Calculated properties

CoCuIn (Cmcm), tin atom occupying an indium lattice site (Sn_{In}), site fraction 1/8 by DFT (PBEsol) → density of states within about 0.4 eV of the Fermi level 0.741 states/eV per atom, net spin moment of the cell 0.082 μB, largest spin moment on one atom 1.260 μB